Calculations on TiAuZn2 (P4/mmm) with r2SCAN yield a resistivity–mean free path product in the basal plane of 6.754 10⁻¹⁶ Ω m² and a ρλ along the c-axis of 14.35 10⁻¹⁶ Ω m².

With PBEsol, we obtain for NbPt (P4/nmm) (on the lattice of WPt) a resistivity–mean free path product in the basal plane of 7.577 10⁻¹⁶ Ω m² and a ρλ along the c-axis of 12.00 10⁻¹⁶ Ω m².